Formula & Space group & Method & me* [mₑ] \\
\hline
barium lead bromide Ba4PbBr10 & I4/m & r²SCAN & 1.42 \\